At the HSEsol level, TiWO4 (P21/c) shows a net magnetic moment μ of 0.0 μB/atom.
At the HSE06 hybrid DFT level, K<sub>2</sub>TiO<sub>2</sub>(O<sub>2</sub>) (Cmcm) shows a net magnetic moment μ of 0.0 μB/atom.
According to HSE06+D3, CsKBaO2 (P212121) has a net magnetic moment μ of 0.0 μB/atom.
According to DFT (PBEsol), langasite-type Sr<sub>3</sub>Ga<sub>2</sub>Ge<sub>4</sub>O<sub>14</sub> has a net magnetic moment μ of 0.0 μB/atom.
At the r2SCAN meta-GGA level, Fe<sub>5</sub>Co<sub>9</sub>NiSi<sub>5</sub> (Imm2) shows a net magnetic moment μ of 1.4 μB/atom.
According to r2SCAN+U, Fe<sub>11</sub>O<sub>12</sub> (P-1) has a net magnetic moment μ of 0.0 μB/atom.
At the r2SCAN meta-GGA level, Cu5V12O30 (C2/m) (remark: the magnetic order is undecided) shows a net magnetic moment μ of 0.1 μB/atom.
At the r2SCAN+rVV10 level, LiB<sub>32</sub>N<sub>32</sub> (P-3m1) (remark: the magnetic order is undecided) shows a net magnetic moment μ of 0.0 μB/atom.
At the r2SCAN meta-GGA level, La4Mg7Ge6 (C2/m) shows a net magnetic moment μ of 0.1 μB/atom.
According to DFT (PBEsol), Cr<sub>5</sub>Si (Cmmm) has a net magnetic moment μ of 0.0 μB/atom.
At the r2SCAN meta-GGA level, KBa<sub>4</sub>SiS<sub>4</sub> (Pban) shows a net magnetic moment μ of 0.0 μB/atom.
According to r2SCAN meta-GGA, OsIr (P-6m2) has a net magnetic moment μ of 0.0 μB/atom.